First-principles data

Q: What does r²SCAN give for Coᵢ in tetragonal Sr₆Cu₃N₅ [P4₂mc]?
A: The change in total magnetic moment of the cell on adding one Co atom is 1.13 μ_B.

Q: What does r²SCAN give for Coᵢ in cementite-type Fe₃B?
A: The change in total magnetic moment of the cell on adding one Co atom is 2.15 μ_B.

Q: What does r²SCAN give for Coᵢ in monoclinic Ni₂GeSi [P2₁/m]?
A: The change in total magnetic moment of the cell on adding one Co atom is 0.00 μ_B.

Task: estimate the r²SCAN result for interstitial Co in Ni7PdSi8 [P-1].
Answer: change in total magnetic moment of the cell on adding one Co atom 0.00 μ_B

Task: estimate the r²SCAN result for Coᵢ in tetragonal CuAg [P4/nmm].
Answer: change in total magnetic moment of the cell on adding one Co atom 1.91 μ_B

Q: What does r²SCAN give for Coᵢ in orthorhombic Hf₂B₃ [Cmcm]?
A: The change in total magnetic moment of the cell on adding one Co atom is 0.00 μ_B.